Simulation summary

Calculations on the gas-phase electron-impact dissociative ionization e + RhCl(NH2) → Rh(NH2)⁺ + Cl + 2e with B2GP-PLYP-D3(BJ)//ωB97X-D3(BJ) (remark: not checked against measurements; a ground state's spin is unsure) yield a thermochemical threshold at 0 K of 10.93 eV.

Calculations on titanium at the Σ7 (321)[-111] symmetric tilt grain boundary in fcc rhodium (solute on the Rh site 2.4 Å away from the interface plane, boundary area of 0.81 nm² per solute atom) with r²SCAN (remark: this method missed its lab check) yield an E_seg relative to a substitutional site in bulk Rh (negative if bound) of 0.13 eV.

With r²SCAN, we obtain for Ru in P63/mmc (strained along the (11-20) plane normal, no lateral cell relaxation) (remark: past the first instability in r2SCAN) a volumetric strain at a tensile strain of 12% of 12.0 %, a volumetric strain at a tensile strain of 15% of 15.0 %, a volumetric strain at a tensile strain of 18% of 18.0 %, a volumetric strain at a tensile strain of 21% of 21.0 % and a volumetric strain at a tensile strain of 24% of 24.0 %.

Calculations on the gas-phase reaction Ti(CH2tBu)Cl3 → TiCl3 + CH2tBu with a collision-limit estimate on ωB97M(2)//PBE0-D3(BJ) (remark: not checked against measurements) yield a common logarithm of an upper bound on the high-pressure-limit rate constant in s⁻¹ at 200 °C of -4.2, a common logarithm of an upper bound on the high-pressure-limit rate constant in s⁻¹ at 300 °C of 0.0 and a common logarithm of an upper bound on the high-pressure-limit rate constant in s⁻¹ at 400 °C of 2.9.

With DD-PBE0, we obtain for Cl on O's site in amorphous In-Ga-Zn oxide (In:Ga:Zn = 5:1:6) (at an O site originally bonded to Zn at 1.94 Å, Zn at 1.97 Å, Zn at 2.03 Å, In at 2.10 Å, Fermi level at the conduction band minimum, against ½Cl2 and ½O2) (remark: a learned potential made the glass; not checked against measurements; one site in one model) a ΔEf (charge +1) of 1.67 eV.

Calculations on gaseous WO2Cl2 (partial pressure 10 Pa in 100 Pa of N2) with ωB97M-V//PBE0-D3(BJ) (remark: not checked against measurements) yield a log10 of the fraction of formula units in monomeric form at equilibrium at 100 °C of 0.0, a log10 of the fraction of formula units in monomeric form at equilibrium at 200 °C of 0.0, a log10 of the fraction of formula units in monomeric form at equilibrium at 300 °C of 0.0 and a log10 of the fraction of formula units in monomeric form at equilibrium at 400 °C of 0.0.

With r²SCAN+rVV10, we obtain for the etch step (*Ge)(*GeH)(*Si)Si(OH) + H2O(g) → (*Ge)(*Si)Si(OH)2 + *GeH2 (H2O breaking the Si-Ge dimer bond) on Si0.5Ge0.5(100) with each Si–Ge dimer capped by OH at Si and H at Ge, alternating sides along the row (initial d(Si–O) = 1.66 Å, d(Si–Si) = 2.36 Å, d(Si–Ge) = 2.40 and 2.46 Å at the reacting Si, 2.46 Å bond cleaved, 1.22 nm² supercell) (remark: one random arrangement of the alloy) an outward dipole moment of the cell at the TS relative to the unreacted surface of 0.22 e Å, a q_Hirshfeld(reacting Si, TS) of 0.24 e, a q_Hirshfeld(reacting Ge, TS) of -0.05 e, a q_Hirshfeld(reacting O, TS) of -0.13 e, a q_Hirshfeld(reacting H, TS) of 0.15 e and a μ⊥(products adsorbed) − μ⊥(initial surface) per cell, positive toward the vacuum of -0.02 e Å.

Calculations on gaseous AlH2Br (name: bromodihydridoaluminium) with ωB97X-D3(BJ) yield a q_Hirshfeld(Al) of 0.49 e, a Hirshfeld partial charge on each hydrogen atom of -0.15 e and a q_Hirshfeld(Br) of -0.19 e.

With PBEsol ΔSCF on r²SCAN+rVV10 geometries, we obtain for an N atom (bonded to 2 H and N, and to Al of the surface) of intact adsorbed N2H4 on bare NiAl(110) (coverage 1.08 per nm²) (remark: its lab check passed, but had no case like this) a N 1s core-level binding energy relative to EF (calibrated against one experimental peak) of 400.85 eV.

Calculations on a neutral He atom interacting with a neutral Au atom in vacuum (lowest-lying state found, measured from the free-atom dissociation limit) with scalar-relativistic LDA (remark: not checked against measurements) yield an E_int at R = 1.4 Å of 2.565 eV, an E_int at R = 1.5 Å of 1.608 eV, an E_int at R = 1.6 Å of 1.030 eV, an E_int at R = 1.8 Å of 0.449 eV, an E_int at R = 2 Å of 0.200 eV and an E_int at R = 2.2 Å of 0.079 eV.

With PW6B95-D3(BJ)//ωB97X-D3(BJ), we obtain for the entrance-channel complex of the gas-phase CuCl + AlH(CH3)2 → CuH + Al(CH3)2Cl exchange reaction (singlet state) (remark: not checked against measurements) a ΔH_298 with respect to the isolated reactants of -151.3 kJ/mol.

With transition-state theory on r²SCAN+rVV10, we obtain for one Xe atom on free-standing monolayer h-BN with a six-atom hole (one ring) whose 6 rim atoms each carry one H (remark: not checked against measurements; rough, by a factor of ten or more; no tunnelling) a log10 of the through-sheet barrier-crossing rate (s⁻¹ per pore, from the gas phase at 1 bar, 25 °C) of -43.1, a per-pore permeation prefactor as log₁₀(A/s⁻¹), from the free gas at 25 °C and 1 bar of 5.5, a log10 of the through-sheet barrier-crossing rate (s⁻¹ per pore, from the gas phase at 1 bar, 400 °C) of -15.8 and a per-pore permeation prefactor as log₁₀(A/s⁻¹), from the free gas at 400 °C and 1 bar of 5.6.

Calculations on the reaction [C4H12NSi]H* + MoO2Cl2 → [C4H12NSi]MoO2Cl* + HCl at a full inhibitor layer of bis(dimethylamino)dimethylsilane (bound by SiMe2(NMe2)2 + 2 H* → SiC4H13N* + C2H7N; 2.0 per nm²) on amorphous WO3 with 4.1 OH per nm² (a model of tungsten's native oxide) (1.46 nm² cell, gas at 10 Pa) with transition-state theory on r²SCAN+rVV10 (remark: not checked against measurements; from a constrained structure, not a true saddle; one patch of a glass that a learned potential made; other bonds change too; the reference layer relaxed to a lower form; with estimated vibrations) yield an Arrhenius activation energy of the reaction from the adsorbed state at 400 °C of 0.91 eV, a log10(A / s⁻¹) for the reaction from the adsorbed state at 400 °C of 13.2, a log10 of the first-order rate constant for reaction of the adsorbed species, in s⁻¹, at 400 °C of 6.4 and a log10 of the reactive uptake coefficient at 400 °C of -5.0.

Calculations on a Ga atom (neighbours O at 1.83, 1.86, 1.86 and 1.87 Å; nearest metal Zn at 2.90 Å; 2.58 Å from the defect) at interstitial H (charge 0; as H on metal; nearest metals Zn at 1.7 Å, Zn at 2.4 Å, Ga at 2.6 Å, Zn at 2.9 Å and Ga at 3.0 Å) in amorphous Ga-Zn oxide (Ga:Zn = 1:1) with HSE06 on r²SCAN geometries (remark: a learned potential made the glass; this method's Ga and In couplings were 30 to 70% too small in two measured radicals; the isotropic part lacks core polarization; this form is never the stable one in HSE06) yield an A_iso(⁶⁹Ga) of -21.4 MHz, a principal hyperfine parameter Aii(⁶⁹Ga), smallest by absolute value of -20.9 MHz, an intermediate-magnitude principal value of the ⁶⁹Ga hyperfine tensor of -21.5 MHz and a largest-magnitude principal value of the ⁶⁹Ga hyperfine tensor of -21.7 MHz.

With PBE0-D3(BJ)/SMD//B3LYP-D4 with 12 explicit outer waters, we obtain for the displacement of H2O from [FeF3(H2O)3]⁻ by F⁻ to form [FeF4(H2O)2]²⁻ in water (remark: the same calculation in ωB97M-V/SMD missed its lab check; the method's mean absolute error on like measurements is 2.2 log units; a structure keeps a stray imaginary mode) a log10 of the association constant at 25 °C of -4.0.

Calculations on a single As-for-Si substitution in the terminating Si plane of IrSi(011) (indices refer to a cell with b < a < c) with rev-vdW-DF2 yield a signed vertical distance of As above the clean slab's top atoms of 0.42 Å, an off-site relaxation distance of arsenic of 0.42 Å, a d_min(As–Ir) of 2.55 Å, a d_min(As–Si) of 2.78 Å, a Bader charge of the arsenic atom of 0.17 e and a maximum host-atom displacement of 0.12 Å.

Calculations on the reaction Al(CH3CH(CH2)CH3)2(Me-amd)* → Al(CH3CH(CH2)CH3)(Me-amd)* + CH3CH(CH2)CH3* on Al-terminated θ-CuAl2(001) (Me-amd: N,N'-dimethylacetamidinate) with harmonic transition-state theory on rev-vdW-DF2 (remark: this method missed its lab check on barriers) yield a log10 of the forward rate constant in s⁻¹ at 200 °C of 4.4, a log10 of the forward rate constant in s⁻¹ at 300 °C of 5.7, a log10 of the forward rate constant in s⁻¹ at 400 °C of 6.7, a log₁₀(k_−1/s⁻¹), reverse step, per site with θ = 1 for each reacting adsorbate, T = 300 °C of 3.0 and a log10 of the reaction probability per gas-surface collision at 300 °C of -0.2.

Calculations on a top Al atom (originally bonded to 2 O and 2 F) carrying 2 NMe2 (the surface has 2 F fewer) on a-Al2O3 with an areal fluorine density of 7.2×10¹⁴ cm⁻² (1.11 nm² supercell) with r²SCAN+rVV10 (remark: a state may be metastable; one patch of a glass that a learned potential made; the surface is metastable, as it has a lower form) yield an Al Bader charge of 2.53 e, a summed ligand Bader charge of -1.61 e, an outward displacement Δz of the aluminum atom of 0.71 Å, a shortest Al-surface bond distance, d_min of 1.78 Å and a no. of Al-surface bonds left of 2.

With HSE06-D3(BJ)//r²SCAN+rVV10, we obtain for the reaction Si-H* + Ru(EtCp)2 → Si-Ru(EtCp)* + EtCpH (Ru(EtCp)2 = bis(ethylcyclopentadienyl)ruthenium) on 4H-SiC(0001) slab with every top-layer silicon atom terminated by one hydrogen atom (surface cell area 0.98 nm²) (remark: not checked against measurements; on the hexagonally stacked one of this polytype's two terraces; the gaseous product is hardly bound there) a reaction energy with the products still adsorbed, referenced to the separated reactants of 2.70 eV.

Calculations on the electron-impact fragmentation of C2F5COF gas into the cation CF3CFCFO⁺ and the atomic anion F⁻ (parent molecule: pentafluoropropionyl fluoride) with r²SCAN-D4//ωB97X-D3(BJ) (remark: not checked against measurements) yield a thermochemical threshold at 0 K of 11.34 eV.

Calculations on the reaction HfI4 → HfI3* + I* (with one of the surface's OH pulled off it and onto the Hf in the product's settled form) on Cu native-oxide surrogate, Cu2O(100) with 5.6 bridging OH per square nanometer (cell footprint 1.43 nm², gas pressure set to 10 Pa) with transition-state theory on rev-vdW-DF2//r²SCAN+rVV10 (remark: this method missed its lab check on sticking probabilities; a lower path may exist; includes a rearrangement of the surface; the saddle covers only part of the step) yield an Arrhenius activation energy of the reaction from the adsorbed state at 250 °C of 0.48 eV and a log10 of the first-order rate constant for reaction of the adsorbed species, in s⁻¹, at 250 °C of 7.8.

Calculations on a neutral Na atom interacting with a neutral Se atom in vacuum (lowest-lying state found, measured from the free-atom dissociation limit) with scalar-relativistic ωB97M-V (remark: not checked against measurements) yield an E_int at R = 1.8 Å of 1.425 eV, an E_int at R = 2 Å of -0.587 eV and an E_int at R = 2.2 Å of -1.805 eV.

Calculations on the reaction MoO2Br2(g) + CH3OH(g) → Mo(s) + HCHO(g) + O2(g) + 2 HBr(g) with ωB97M(2) with measured sublimation enthalpies (remark: the same calculation in ωB97M-V missed its lab check) yield an enthalpy change of the reaction at 298 K of 5.90 eV.

Calculations on the gas-phase dissociative ionization e⁻ + V(O)Me → VO⁺ + CH3 + 2 e⁻ with r²SCAN-D4//ωB97X-D3(BJ) (remark: not checked against measurements) yield a thermochemical threshold at 0 K of 9.79 eV.